| compound | symmetry | case | theory | remark | result |
|---|---|---|---|---|---|
| a-In-Zn-O (cation ratio In:Zn = 5:1) | - | O atom (bonded to 4 In; 3.64 Å from the defect) at interstitial H (charge -1; as a hydroxyl; nearest metals Zn at 2.4 Å, In at 2.6 Å, In at 2.9 Å, In at 3.0 Å and In at 3.0 Å) | r2SCAN | not checked against measurements; a learned potential made the glass; the structure isn't a minimum in HSE06; it may ionize in a larger cell; metals trap two of the electrons, and in HSE06 such forms are almost never as stable as charge +1; includes a lasting rearrangement of the glass; without the cell's charged background, about 0.2 eV higher per unit of positive charge; with the core hole its sign may differ | initial-state O 1s binding-energy shift (relative to its element's mean in the defect-free film) -0.04 eV; initial-state O 1s binding-energy shift (relative to the same atom without the defect) 0.16 eV |
| hydroxylated α-Al2O3(0001), with 5.1 terminal OH and 5.1 bridging OH per nm² | - | O atom (bonded to C, and to Al of the surface) of intact adsorbed acetic acid, coverage 0.73 per nm² | r2SCAN on r2SCAN+rVV10 geometries | a bond of the surface opens | Bader charge of O (ground state) -1.33 e; Bader charge of O (with the core hole, counting its charge) -0.77 e; adsorbate's gain of Bader electrons with the core hole (which overstates the charge transfer) 0.16 |
| zinc monoxide | - | In-Cu pair (In_Zn–Cu_Zn), charge +1, spin 1/2, about C1 symmetry, nucleus: O with 1 Cu at 1.91 Å and 3 Zn at 1.95 to 2.01 Å, 1.91 Å from the atom with the most spin | DD-PBE0 on HSE06 geometries | - | isotropic ¹⁷O hyperfine coupling a -17.2 MHz; axial ¹⁷O hyperfine coupling b (A∥ = a + 2b) -11.2 MHz; net spin on the atom (in its Voronoi cell) 0.061 electrons |
| orthorhombic titanium disilicide | Cmcm, No. 63 | vacancy-mediated migration of W, replacing titanium, paired with a titanium vacancy, with a < c < b | RPBE on r2SCAN geometries | the same calculation in r2SCAN missed its lab check; an upper bound | activation energy of diffusion at a fixed vacancy concentration 4.81 eV |
| the reaction CH3CH2CH3* → CH3CHCH3* + H* on Al-terminated Ni2Al3(10-11) | - | - | optB88-vdW//rev-vdW-DF2 | the same calculation in rev-vdW-DF2 missed its lab check | activation barrier from the adsorbed reactant 1.08 eV; energy of the transition state relative to the gas-phase reactant 0.71 eV |
| oxygen vacancy with 2 incorporated hydrogen atoms near the interface of monoclinic HfO2(001) on amorphous SiO2 | - | 0.7 Å inside the m-HfO2 layer, measured from interface 1 | HISS | one site in one model; shallow levels aren't counted; the passivant doesn't stay bonded at the defect; a nearby site is lower; a lower state of another sort isn't counted; its depth differs with its charge | stable charge with the Fermi level at the VBM of monoclinic HfO2 4 e; stable charge with the Fermi level at the CBM of monoclinic HfO2 -2 e |
| α-germanium(II) selenide | - | substitutional Si on the Se site (Si_Se) | r2SCAN+rVV10 | - | distance from the Si atom to its nearest neighbour, Se (charge +2) 2.39 Å; displacement of the Si atom from the lattice site (charge +2) 1.12 Å |
| wurtzite-structure GaN containing 25 at.% strontium and 25 at.% silicon relative to total cations | - | 0 GPa, Ga24Sr12Si12N48 quasirandom supercell, single configuration | r2SCAN+rVV10 | not checked against measurements | longitudinal sound speed along c at open circuit 7.09 km/s |
| clean Si(100)-p(2×2) (buckled dimers) + 6.8 HCl/nm² | - | recoil ejection of H from the surface, 3.861 eV primary knock-on atom H, 1.87 Å deeper than the outermost atom, 1 H–Si bond to the slab, directed along the normal toward vacuum, 1.18 nm² cell, 0 K, one simulation | r2SCAN molecular dynamics | - | force pulling the H back (at 50.95 fs) 0.01 eV/Å |
| (2×1)-reconstructed Si0.5Ge0.5(100) surface with each dimer atom terminated by one chlorine atom | - | etch step H(g) → H (on the site's neighbour Si), with the surface's Ge-Si parted (the first reaction of H• near the Ge-Si back bond of (*Si)2(*SiCl)GeCl), near the site: one Si that starts bonded to Si at 2.34, Ge at 2.39, Ge at 2.40 and Ge at 2.40 Å, 1.22 nm² cell | r2SCAN+rVV10 | one random arrangement of the alloy; the saddle may be that of another motion | Si-H distance at the transition state (a bond that the reaction forms) 4.29 Å |
| tetragonal tantalum trialuminide | I4/mmm, No. 139 | D0₂₂, shear (001)/[110], all other stress components relaxed | RPBE | the same calculation in r2SCAN missed its lab check; in r2SCAN an instability sets in before the peak | ideal shear strength (first peak of the true stress) 14.8 GPa |
| gaseous Mo(CH3O)I3 | - | - | ωB97X-D3(BJ) | - | dipole moment 3.10 D |